Simulation summary

LDA gives AlAsGa₃NP₂ [Pm, no. 6] a Ga₃AlP₃As–Ga₃AlN₃As mixing energy (Pm endmembers as reference) of 103.3 meV per atom.